Simulation summary

Q: What does HSE06 hybrid DFT give for PdMo8 in I4/mmm?
A: The density of states within about 0.2 eV of the Fermi energy is 0.689 states/eV per atom.

Task: estimate the HSE06 hybrid DFT result for CuAl8 in I4/mmm (+2% biaxial strain in the (001) plane).
Answer: density of states within about 0.2 eV of the Fermi energy 0.300 states/eV per atom and mean in-plane normal stress in the tension-positive convention 3.161 GPa

Q: What does DFT-LDA give for Ni2MnSc2 in Immm (remark: not the ground state)?
A: The density of states within about 0.2 eV of the Fermi energy is 0.983 states/eV per atom, the spin polarization near the Fermi level is -10.48 % and the maximum local spin moment is 3.066 μB.

Q: What does DFT (PBEsol) give for NbV2CrN4 in Cmmm?
A: The density of states within about 0.2 eV of the Fermi energy is 0.815 states/eV per atom, the spin polarization near the Fermi level is 6.26 % and the maximum local spin moment is 1.872 μB.

Q: What does r²SCAN+rVV10 give for CoPt3Ni4 in C2/m?
A: The density of states within about 0.2 eV of the Fermi energy is 0.781 states/eV per atom, the spin polarization near the Fermi level is -61.34 % and the maximum local spin moment is 2.078 μB.

Task: estimate the HSE06 hybrid DFT result for Al3Rh2 in I4/mmm.
Answer: density of states within about 0.2 eV of the Fermi energy 0.374 states/eV per atom

Q: What does r2SCAN meta-GGA give for Cu2Pt2Co in P-3m1 (uniaxially strained by -1.2% along [0001])?
A: The density of states within about 0.2 eV of the Fermi energy is 0.673 states/eV per atom, the spin polarization near the Fermi level is -49.20 %, the maximum local spin moment is 2.072 μB, the strain energy Es is 1.725 meV atom⁻¹ and the uniaxial normal stress (compression negative) is -3.281 GPa.

Task: estimate the r²SCAN+D3(BJ) result for ZrTaSTe3 in P3m1 (+3% biaxial strain in the (0001) plane).
Answer: density of states within about 0.2 eV of the Fermi energy 0.646 states/eV per atom, strain energy Es 16.05 meV atom⁻¹ and mean in-plane normal stress in the tension-positive convention 3.113 GPa

Q: What does HSEsol give for Zn4Ag5Nb in P4/mmm?
A: The density of states within about 0.2 eV of the Fermi energy is 0.329 states/eV per atom.

Q: What does optPBE-vdW give for Cr3Pt2Pd5 in P4/mmm?
A: The density of states within about 0.2 eV of the Fermi energy is 1.096 states/eV per atom, the spin polarization near the Fermi level is 6.32 % and the maximum local spin moment is 0.678 μB.

Q: What does r²SCAN+D3(BJ) give for Pt2VTe6 in P-3m1?
A: The density of states within about 0.2 eV of the Fermi energy is 0.469 states/eV per atom, the spin polarization near the Fermi level is 58.14 % and the maximum local spin moment is 2.068 μB.

Q: What does DFT-LDA give for Al3CoCu2 in P4/mmm?
A: The density of states within about 0.2 eV of the Fermi energy is 0.408 states/eV per atom, the spin polarization near the Fermi level is -11.24 % and the maximum local spin moment is 0.219 μB.

Task: estimate the optPBE-vdW result for TiHfSr2Se6 in P4mm.
Answer: density of states within about 0.2 eV of the Fermi energy 0.176 states/eV per atom

Q: What does r2SCAN meta-GGA give for ZnNiCo2Sc4 in R-3m (uniaxially strained by +1.5% along [1-100])?
A: The density of states within about 0.2 eV of the Fermi energy is 0.665 states/eV per atom, the strain energy Es is 1.357 meV atom⁻¹ and the uniaxial normal stress (compression negative) is 1.861 GPa.

Q: What does r2SCAN meta-GGA give for Ca2Zn4AlGa3 in C222?
A: The density of states within about 0.2 eV of the Fermi energy is 0.310 states/eV per atom, the GH is 36.45 GPa, the Young's modulus (Voigt–Reuss–Hill average) is 92.32 GPa, the Voigt-Reuss-Hill Poisson ratio ν_VRH is 0.266, the longitudinal sound speed in the polycrystalline material is 4.735 km s⁻¹ and the transverse sound velocity vt of the polycrystalline aggregate is 2.672 km s⁻¹.

Task: estimate the BEEF-vdW result for CoTaScSi2 in C2/m (at 2 GPa).
Answer: density of states within about 0.2 eV of the Fermi energy 0.664 states/eV per atom